Calculated properties

* cleavage of the Si–C bond in Si(OSiH3)(OH)2-CH3, a molecular model of low-k organosilicate glass, by aqueous HF + H3O⁺, 3 more waters included explicitly, 1 mol dm⁻³ etchant with its components already associated, proceeds associatively: r2SCAN-D4/SMD//B3LYP-D4 (remark: this method missed its lab check; the change with temperature is unreliable) log10 k (Eyring, per bond, k in s⁻¹, 80 °C, 1 M preassociated etchant) -10.4
* indium silicate wet-etch step in which aqueous HF2⁻ cleaves the In–O bond of the model cluster [In(OH)3-OSi(OH)3]⁻, 3 additional explicit waters, etchant concentration 1 mol/L, via initial coordination of the entering group to the metal: r2SCAN-D4/SMD//B3LYP-D4 (remark: this method missed its lab check; the change with temperature is unreliable; continuum solvation is poor at so high a charge; the metal has fewer neighbors than in many solids, so may react far more easily than its film; the metal may hold too few waters; ωB97M-V's barriers on metals are below measured ones; forms with a further bridge, which can be much lower, were left out) log10 of the Eyring rate constant per bond (s⁻¹) at 80 °C and 1 M etchant 9.8
* oxidation by aqueous H2O2 of the Si–Si bond in silicon modeled as a SiH2(SiH3)–SiH3 cluster, 1 explicit waters beyond the reactants, c(etchant) = 1 mol/L, multistep oxidation: LC-ωPBE-D3(BJ)/SMD//B3LYP-D4 (remark: this method missed its lab check; the change with temperature is unreliable) log10 of the Eyring rate constant per bond (s⁻¹) at 80 °C and 1 M etchant -10.9
* splitting of Ge(OGeH3)(OH)2-OGeH3 (GeO2 model cluster) at the Ge–O bond by H2O2 (its O–O bond remaining unbroken) under aqueous conditions, plus 3 explicit H2O, etchant conc. 1 M, proceeding associatively: ωB97M-V/C-PCM//B3LYP-D4 (remark: this method missed its lab check; the change with temperature is unreliable) log10 of the Eyring rate constant per bond (s⁻¹) at 80 °C and 1 M etchant 2.5
* aqueous oxidation of the Si-Ge bond of SiH2-Ge on an edge of a ten-atom cage cut from silicon and capped with H, as on a (100) face, with Si elsewhere (a cluster model of SiGe) by HO2⁻, with 3 extra water molecules treated explicitly, 1 mol L⁻¹ etchant, oxidation via a multistep mechanism: LC-ωPBE-D3(BJ)/SMD//B3LYP-D4 (remark: this method missed its lab check; the change with temperature is unreliable; ωB97M-V's barriers for Ge and SiGe are far above those from measured etch rates) log10 of the Eyring rate constant per bond (s⁻¹) at 80 °C and 1 M etchant -0.8
* aqueous-phase scission of the silicon–oxygen bond in SiF3-OSiF3 (a molecular model for SiO2) by H3PO4, plus 3 explicit H2O, etchant conc. 1 M, proceeding associatively: PBE0-D3(BJ)/SMD//B3LYP-D4 (remark: this method missed its lab check; the change with temperature is unreliable) log10 of the Eyring rate constant per bond (s⁻¹) at 80 °C and 1 M etchant 5.8, log10 of the Eyring rate constant per bond (s⁻¹) at 160 °C and 1 M etchant 5.0
* wet-etch step in which HF and H3O⁺ cleave the Si-O bond of Si(CH2OH)(OH)2-OSiH3, a cluster representing a low-κ film or a silane monolayer, in aqueous solution, 3 more waters included explicitly, 1 mol dm⁻³ etchant with its components already associated, proceeds associatively: ωB97M-V/C-PCM//B3LYP-D4 (remark: this method missed its lab check; the change with temperature is unreliable) log10 k (Eyring, per bond, k in s⁻¹, 80 °C, 1 M preassociated etchant) 3.2
* Si–H bond oxidation by peracetic acid (PAA) in water for the Si(SiH3)(SnH3)(OH)-H cluster model of SiGeSn, with 3 extra water molecules treated explicitly, 1 mol L⁻¹ etchant, oxidation via a multistep mechanism: LC-ωPBE-D3(BJ)/SMD//B3LYP-D4 (remark: this method missed its lab check; the change with temperature is unreliable) log10 of the Eyring rate constant per bond (s⁻¹) at 80 °C and 1 M etchant -5.7
* aqueous oxidation of the Si-Si bond of Si(OH)3-SiH2BH3⁻ (a cluster model of boron-doped silicon) by HO2⁻, with 3 extra water molecules treated explicitly, 1 mol L⁻¹ etchant, oxidation via a multistep mechanism: PBE0-D3(BJ)/SMD//B3LYP-D4 (remark: this method missed its lab check; the change with temperature is unreliable; continuum solvation is poor at so high a charge) log10 of the Eyring rate constant per bond (s⁻¹) at 80 °C and 1 M etchant 2.5
* H2O2(aq) oxidation of the Si–C bond of the SiC or SiCO cluster model Si(OH)2F–CH2SiH3, with 3 extra water molecules treated explicitly, 1 mol L⁻¹ etchant, oxidation via a multistep mechanism: PBE0-D3(BJ)/SMD//B3LYP-D4 (remark: this method missed its lab check; the change with temperature is unreliable) log10 of the Eyring rate constant per bond (s⁻¹) at 80 °C and 1 M etchant -7.8
* the aqueous cleavage of the Si-O bond of Si(OH)2-O in the ring Si(OH)2O(SiH2O)2 (a cluster model of strained SiO2) by HO2⁻ (keeping its O-O bond), 3 further explicit waters, etchant at 1 mol/L, associative path: ωB97M-V/C-PCM//B3LYP-D4 (remark: this method missed its lab check; the change with temperature is unreliable) log10 of the Eyring rate constant per bond (s⁻¹) at 80 °C and 1 M etchant 5.4
* cleavage of the Hf–O bond by aqueous HF2⁻ in the HfF3-OHf(OH)3 cluster model of HfO2, 3 additional explicit waters, etchant concentration 1 mol/L, via initial coordination of the entering group to the metal: r2SCAN-D4/SMD//B3LYP-D4 (remark: this method missed its lab check; the change with temperature is unreliable; the metal has fewer neighbors than in many solids, so may react far more easily than its film; the metal may hold too few waters; ωB97M-V's barriers on metals are below measured ones; forms with a further bridge, which can be much lower, were left out) log10 of the Eyring rate constant per bond (s⁻¹) at 80 °C and 1 M etchant 4.7
* Si–Si bond scission by NH2O⁻ in water for the silicon model cluster SiH2F–SiH3, plus 3 explicit H2O, etchant conc. 1 M, proceeding associatively: LC-ωPBE-D3(BJ)/SMD//B3LYP-D4 (remark: this method missed its lab check; the change with temperature is unreliable; rough, as its top isn't a saddle) log10 of the Eyring rate constant per bond (s⁻¹) at 80 °C and 1 M etchant 1.8
* breaking of the In-O bond in a cluster model of In2O3, InCl2(H2O)-OIn(OH)2(H2O), on reaction with F⁻ in the aqueous phase, 3 additional explicit waters, etchant concentration 1 mol/L, via initial coordination of the entering group to the metal: ωB97M-V/C-PCM//B3LYP-D4 (remark: this method missed its lab check; the change with temperature is unreliable; the metal has fewer neighbors than in many solids, so may react far more easily than its film; the metal may hold too few waters; ωB97M-V's barriers on metals are below measured ones; forms with a further bridge, which can be much lower, were left out) log10 of the Eyring rate constant per bond (s⁻¹) at 80 °C and 1 M etchant 5.3
* aqueous cleavage of the Si-B bond of SiF3-BH3⁻ (a cluster model of boron-doped silicon) by F⁻, plus 3 explicit H2O, etchant conc. 1 M, proceeding associatively: r2SCAN-D4/SMD//B3LYP-D4 (remark: this method missed its lab check; the change with temperature is unreliable; continuum solvation is poor at so high a charge) log10 of the Eyring rate constant per bond (s⁻¹) at 80 °C and 1 M etchant -6.3
* cleavage of the Si–O bond by aqueous HF2⁻ in the Si(OSiH3)(OH)2-OSiH3 cluster model of SiO2, 1 extra explicit H2O, etchant concentration 1 mol/L, stepwise via adduct: ωB97M-V/C-PCM//B3LYP-D4 (remark: this method missed its lab check; the change with temperature is unreliable; with so few waters the barrier may be far off) log10 of the Eyring rate constant per bond (s⁻¹) at 80 °C and 1 M etchant 5.3